Task: estimate the rSCAN result for RbK3F4 [Pm-3m].
Answer: calculated band gap 6.5 eV

Q: What does DFT (PBEsol) give for Ni<sub>2</sub>C [I4/mcm] (on the lattice of Ni2B)?
A: The calculated band gap is 0.0 eV.

As measured, KCl (Fm-3m) has a band gap of 8.7 eV (rock salt, mostly low-temperature values).
Q: What does HSE06@PBE give for rock-salt KCl [Fm-3m]?
A: The calculated band gap is 6.5 eV.

In experiments on Tl (P63/mmc) at ambient pressure, the band gap is 0 eV (a metal, no gap).
Q: What does DFT (PBE) give for α-Tl (at 1 GPa)?
A: The calculated band gap is 0.0 eV.